- monoclinic uranyl molybdate (P21/c): r2SCAN meta-GGA bulk modulus 18 GPa